compound; space group; system; method; result
orthorhombic BiLuLa₃Sb₃; Amm2, No. 38; +1.5% biaxial strain in the (001) plane, other dimensions held; DFT (r2SCAN); "density of states within about 0.2 eV of the Fermi level 0.081 states/eV per atom; energy relative to the unstrained cell 5.852 meV/atom; mean in-plane stress, positive in tension 1.870 GPa"
tetragonal Ta₂Si; I4/mcm, No. 140; +2.4% uniaxial strain along [110]; DFT-PBEsol; volume 16.0 Å³ per atom